First-principles data

At the DFT (PBEsol) level, GeZr2TiO8 (space group Cmm2) shows an average volume per atom of 11 A^3/atom.